intermetallic TiTaAl2 (Pmmm, no. 47) by PBE+SOC -> density of states within about 0.2 eV of the Fermi energy 0.627 states/eV per atom, mean magnitude of the group velocity on the Fermi surface 4.026 10⁵ m/s
K2AuSbCl6 (Fm-3m) by PET-OMat-S (machine-learned potential) -> mean atomic volume 30.5 Å³ per atom
β-tungsten disilicide by r²SCAN (remark: doubtful: so small a gap may close between the k-points) -> calculated band gap Eg 0.08 eV [experiment: WSi2 (hexagonal, P6222): band gap 0.4 eV (film, thermal gap from intrinsic region above 800 K, metastable phase, sheet resistivity vs temperature)]
CdVO3 (Cmmm) by LDA -> heat of formation -1.69 eV per atom
lead tin titanium oxide Pb2SnTiO6 (Pmm2, no. 25) by HSE06 -> calculated min. direct gap 3.087 eV
Al4Te3 (R-3m) by PBEsol -> theoretical density 4.897 g/cm3, mean nearest-neighbor separation 2.858 angstrom, cell length a 3.997 angstrom, lattice parameter c 36.09 angstrom, mean first-shell distance at the Al site 2.854 angstrom
cadmium tin oxide CdSnO2 (P4mm, no. 99) by r²SCAN -> me* 0.42 m_0
ZrCuSiAs (P4/nmm), +2% biaxial strain in the (001) plane, other dimensions held by r²SCAN -> mean nearest-neighbor separation 2.624 angstrom, shortest Cu nearest-neighbour distance 2.522 angstrom, longest Cu bond length in the first coordination shell 2.633 angstrom
SiGe (R3m, no. 160), (11-20) in-plane biaxial strain of -2% by PBEsol -> cell length a 3.872 angstrom, lattice parameter c 37.62 angstrom, theoretical density 4.046 g/cm3, mean nearest-neighbor separation 2.350 angstrom, shortest Ge nearest-neighbour distance 2.359 angstrom, longest Ge bond length in the first coordination shell 2.422 angstrom
hafnium niobium oxide Hf3NbO8 (P-4m2, no. 115), (110) in-plane biaxial strain of +0.8% by r²SCAN -> strain along the (110) plane normal -0.392 %
tungsten niobium vanadium silicide WNbVSi6 (P2, no. 3) by PBE -> heat of formation -0.44 eV per atom
TiSiO4 (titanium orthosilicate) (Cmmm, no. 65) by rigid-ion Morse (force field) -> minimum optical phonon frequency ω_min at the Γ point (imaginary modes negative) 38.45 cm⁻¹